The (010) surface plane of orthorhombic intermetallic Mg2ScSn3 (Cmmm, orthorhombic) (21.4 Å slab) was studied in PET-OMat-S (machine-learned potential), where its E_surf equals 0.47 J m-2.